potassium copper phosphide K2CuP in Cmcm, neutral Cu-on-P antisite defect (Cu_P), 32-atom supercell, elemental reference states
functional: BLYP+D3(BJ)
remark: doubtful: it includes the strain energy of another functional's geometry
formation energy: 3.99 eV

SnSi7Ge8 in P3m1, neutral Ge monovacancy (V_Ge) (site 2 of 4), 32-atom supercell, elemental reference states
functional: rev-vdW-DF2
remark: doubtful: it includes the strain energy of another functional's geometry
formation energy: 3.03 eV

Sc-Pt-Au compound Sc3Pt2Au in P4/mmm, neutral Pt-on-Au antisite defect (Pt_Au), 24-atom supercell, elemental reference states
functional: r2SCAN+SOC
formation energy: -0.64 eV

CuAlTe2, neutral Te vacancy (site 1 of 2) in a sheet, 36-atom cell, from the pure elements
functional: r2SCAN+D3(BJ)
formation energy: 1.62 eV

Ni-Au compound NiAu3 in P4/mmm, neutral Au monovacancy (V_Au) (13-fold site), Au-rich limit, 32-atom supercell
functional: HSE06
remark: doubtful: it includes the strain energy of another functional's geometry
formation energy: 1.30 eV

Ba-Rh-Pd-Ga compound BaRhPd2Ga4 in R-3m, neutral Ba interstitial (Ba_i), 32-atom supercell, elemental reference states
functional: r2SCAN+SOC
remark: doubtful: it includes the strain energy of another functional's geometry
formation energy: 3.28 eV

Ba-Ir-Ga-Sn compound BaIr2GaSn in P4/nmm, neutral Sn-on-Ir antisite defect (Sn_Ir) (4-fold site), 30-atom supercell, elemental reference states
functional: vdW-DF2
remark: doubtful: it includes the strain energy of another functional's geometry
formation energy: 2.38 eV

CsSnF2Br in Cm, neutral Sn monovacancy (V_Sn), 35-atom supercell, elemental reference states
functional: AM05
remark: doubtful: it includes the strain energy of another functional's geometry
formation energy: 0.89 eV

W-Pt-Ag compound WPt6Ag in P4/mmm, neutral Pt monovacancy (V_Pt) (next to 8 Pt and 4 W), 32-atom supercell, elemental reference states
functional: WC
remark: doubtful: it includes the strain energy of another functional's geometry
formation energy: 1.77 eV

InAl3P2As2 in P1, neutral P-on-Al antisite defect (P_Al) (site 3 of 3), 32-atom supercell, elemental reference states
functional: HSE06
remark: doubtful: it includes the strain energy of another functional's geometry
formation energy: 3.41 eV

molybdenum ruthenium nickel silicide Mo2RuNiSi2 in R3m, neutral Ru monovacancy (V_Ru), 24-atom supercell, elemental reference states
functional: HSE06
remark: doubtful: it includes the strain energy of another functional's geometry
formation energy: 1.91 eV

W2Mo3S9Se, neutral S monovacancy (V_S) (site 6 of 9) in a sheet, 30-atom supercell, elemental reference states
functional: PBEsol
formation energy: 3.06 eV